| Compound | Theory | Remark | Eth (thermochemical, 0 K) [eV] |
|---|---|---|---|
| gas-phase dissociative electron attachment e⁻ + Si(NH2)(OMe)3 → Si(OMe)3 + NH2⁻ | r²SCAN-D4//ωB97X-D3(BJ) | not checked against measurements | 4.08 |
| gas-phase dissociative electron attachment e⁻ + SnMe(OH)3 → Sn(OH)3 + CH3⁻ | PBE0-D3(BJ)//ωB97X-D3(BJ) | not checked against measurements | 2.90 |